| Crystal | Functional | Remark | Step-edge exchange barrier for downward transport, referenced to the adatom at the upper edge [eV] | Ehrlich-Schwoebel (ES) barrier, exchange mechanism, as descent saddle minus terrace saddle [eV] |
|---|---|---|---|---|
| a single Ti adatom at a B step (with a triangular microfacet) of Pd(111) | RPBE | the same calculation in r2SCAN+rVV10 missed its lab check on barriers; the adatom is metastable, as it's lower once it enters or rearranges the surface; the saddle is unconfirmed; the slab's magnetism may be an artefact | 0.080 | 0.006 |